Li₄CaP₂ (R3̄m, rhombohedral) by HSE → calculated Eg 1.75 eV
MoClI₃ (P6₃mc, hexagonal) by HSE06+D3 → calculated Eg 1.87 eV
TiTaO4 (P2/c) by LAK → calculated Eg 0.00 eV
GaCu₄Y₅ (P4/mmm, tetragonal), [001] axis strained uniaxially by +2.4% by optB88-vdW → calculated Eg 0.00 eV
Bi₂Sb₂STe₅ (R3m, rhombohedral), [112̄0] axis strained uniaxially by +2% by HSE06+D3 → calculated Eg 0.70 eV
C₁₀H₁₂N₂O₄ (P1̄, triclinic) by DFT-LDA → calculated Eg 3.98 eV
MnMg₆O₈ (Fm3̄m, cubic), [001] axis strained uniaxially by +0.5% by vdW-DF-C09 → calculated Eg 2.13 eV
FeYKCl₆ (P312, trigonal) by DFT-LDA → calculated Eg 0.00 eV